crystal & space group & case & theory & remark & residual resistivity ρ$_0$ [μΩ cm] & ratio of residual resistivity ρ$_0$ to defect content [μΩ cm per % of sites] \\
\hline
Ru (ruthenium) & P6$_3$/mmc, No. 194 & randomly placed Mg atoms on Ru sites, N$_{defects}$/N$_{sites}$ = 3.1/100, static ions, directional average & LDA + Kubo-Greenwood on PBEsol geometries & - & 19.0 & 6.1 \\
Al (aluminum) & Fm-3m, No. 225 & randomly placed In atoms on Al sites, N$_{defects}$/N$_{sites}$ = 25.0/100, static ions, directional average & LDA + Kubo-Greenwood on PBEsol geometries & a cell changed shape, which a film might not allow & 5.4 & 0.22 \\
Mo (molybdenum) & Im-3m, No. 229 & randomly placed Br atoms on Mo sites, N$_{defects}$/N$_{sites}$ = 6.0/100, static ions, directional average & PBEsol + Kubo-Greenwood & - & 49.7 & 8.3 \\
TiSi$_2$ (titanium disilicide) & Fddd, No. 70 & randomly placed Ta atoms on Ti sites, 36% of Ti sites, equivalent to 11.9 per 100 total lattice sites, no thermal vibrations, isotropic average & LDA + Kubo-Greenwood on PBEsol geometries & the extrapolation to zero broadening is over 20% unsure & 13.6 & 1.1 \\